Computed values

## TiIr<sub>5</sub>(100) surface in Cmmm, 7.6 Å thick film
r2SCAN results
workfunction: 5.0 eV